Calculated properties

SnHfS3Se (Cm)
functional: rVV10
remark: doubtful: it relaxed to a cell whose proportions differ from the given one's by over 8%; without LO-TO splitting
highest-frequency Γ mode without LO–TO splitting: 316 cm⁻¹

AlGa2B3N2Sb4 (Cm)
functional: PET-MAD-S 1.6 (machine-learned potential)
remark: without LO-TO splitting
highest-frequency Γ mode without LO–TO splitting: 1153 cm⁻¹

WVNb (P-3m1), [0001], [1-100] shear strain component = +3.6%
functional: HISS
remark: doubtful: it relaxed to a cell whose proportions differ from the given one's by over 8%; without LO-TO splitting
highest-frequency Γ mode without LO–TO splitting: 298 cm⁻¹

Ti3MoSi2 (Fmm2), +2% uniaxial strain along [010]
functional: MACE-MPA-0 (machine-learned potential)
remark: without LO-TO splitting
highest-frequency Γ mode without LO–TO splitting: 339 cm⁻¹